Task: estimate the PBEsol ΔSCF on r2SCAN+rVV10 geometries result for a surface Hf atom (bonded to 6 O and H, and to Si of the adsorbate; 1.6 Å below the adsorbate-free surface's top heavy atom) beside intact adsorbed SiH2 on amorphous HfO2 surface with OH at an areal density of 6.7 nm⁻² (coverage 0.84 per nm²) (remark: its lab check passed, but had no case like this; one small patch, and a learned potential made the glass; its calibration, in a metal, may not carry over; at best metastable, as a reacted form is lower; a bond of the surface opens; less sure for a transition metal in a compound).
Answer: Hf 4f7/2 core-level binding energy (CLBE, from the surface's pre-adsorption vacuum level, aligned to one measured peak) 19.78 eV